First-principles data

Compound; Space group; System; Method; Result
NbW2MoSe8; P3m1; -1.2% biaxial strain in the (0001) plane; PBE+D3(BJ); "density of states within about 0.4 eV of the Fermi level 0.230 states/eV per atom; energy relative to the unstrained cell 4.263 meV/atom; mean in-plane stress, positive in tension -2.727 GPa"
Al3NP2; P3m1, no. 156; (0001) biaxial strain, ε = +3%; DFT (r2SCAN); lowest optical phonon at the zone centre (negative if imaginary) 103.8 cm⁻¹